Simulation summary

Ba2AuZnSn2 [P-6m2]
functional: DFT-r2SCAN
shear modulus: 23.5 GPa
Young's modulus: 59.6 GPa
Poisson ratio: 0.27
density: 6.68 g/cm³
hydrostatic bulk modulus: 41.1 GPa
universal anisotropy index: 0.17

tetragonal Y$_2$Ir$_3$PtAl$_4$ [P$\bar{4}$m2]
functional: DFT-r2SCAN
shear modulus: 44.5 GPa
Young's modulus: 121 GPa
Poisson ratio: 0.37
density: 9.84 g/cm³
hydrostatic bulk modulus: 151 GPa
universal anisotropy index: 0.13

CoTe2 [P-3m1]
functional: r2SCAN+rVV10
shear modulus: 24.7 GPa
Young's modulus: 64.3 GPa
Poisson ratio: 0.30
density: 7.74 g/cm³
hydrostatic bulk modulus: 47.5 GPa
universal anisotropy index: 2.0
observed: CoTe2 (marcasite, Pnnm): density = 8 g/cm³ (from X-ray cell)

tetragonal YMgGa$_6$ [P4/mmm]
functional: DFT-r2SCAN
shear modulus: 21.1 GPa
Young's modulus: 57.2 GPa
Poisson ratio: 0.36
density: 6.00 g/cm³
hydrostatic bulk modulus: 67.3 GPa
universal anisotropy index: 0.08

trigonal Sc$_5$Te$_6$ [P$\bar{3}$m1]
functional: r2SCAN+rVV10
shear modulus: 36.7 GPa
Young's modulus: 90.5 GPa
Poisson ratio: 0.23
density: 5.49 g/cm³
hydrostatic bulk modulus: 56.1 GPa
universal anisotropy index: 0.40

dysprosium ferrite orthoferrite
functional: r2SCAN+U
shear modulus: 91.9 GPa
Young's modulus: 239 GPa
Poisson ratio: 0.30
density: 7.87 g/cm³
hydrostatic bulk modulus: 197 GPa
universal anisotropy index: 0.12
observed: density = 7.816 g/cm³ (single crystal, X-ray density, X-ray diffraction)

Y6As5 [C2/m]
functional: r2SCAN+rVV10
shear modulus: 49.6 GPa
Young's modulus: 121 GPa
Poisson ratio: 0.22
density: 5.26 g/cm³
hydrostatic bulk modulus: 72.8 GPa
universal anisotropy index: 0.52

monoclinic PbS$_3$ [P2$_1$/m]
functional: r2SCAN+rVV10
shear modulus: 12.7 GPa
Young's modulus: 31.4 GPa
Poisson ratio: 0.24
density: 4.95 g/cm³
hydrostatic bulk modulus: 17.4 GPa
universal anisotropy index: 2.4

SrSn2P2 [P-3m1]
functional: r2SCAN+rVV10
shear modulus: 23.1 GPa
Young's modulus: 56.9 GPa
Poisson ratio: 0.23
density: 4.72 g/cm³
hydrostatic bulk modulus: 32.7 GPa
universal anisotropy index: 0.69

CaYIrPd [F-43m]
functional: DFT-r2SCAN
shear modulus: 36.0 GPa
Young's modulus: 96.3 GPa
Poisson ratio: 0.34
density: 8.75 g/cm³
hydrostatic bulk modulus: 98.3 GPa
universal anisotropy index: 0.09

orthorhombic ZrCuAu$_2$ [Pmmn]
functional: DFT-r2SCAN
shear modulus: 41.9 GPa
Young's modulus: 115 GPa
Poisson ratio: 0.37
density: 13.3 g/cm³
hydrostatic bulk modulus: 152 GPa
universal anisotropy index: 0.44

tetragonal Sr$_2$Zn$_4$InSi$_3$ [P$\bar{4}$m2]
functional: DFT-r2SCAN
shear modulus: 38.9 GPa
Young's modulus: 97.5 GPa
Poisson ratio: 0.25
density: 5.25 g/cm³
hydrostatic bulk modulus: 66.0 GPa
universal anisotropy index: 0.09